First-principles data

cubic indium oxide, Ir_In center, charge +1, spin 1/2, on the In site with 6 O at a mean 2.18 Å, about Ci symmetry, nucleus: In with 6 O at 2.11 to 2.22 Å, 3.83 Å from the atom with the most spin, mean of 4 alike / DD-PBE0 on HSE06 geometries / ¹¹⁵In nuclear quadrupole coupling constant -136 MHz / local spin population from Voronoi analysis 0.001 electrons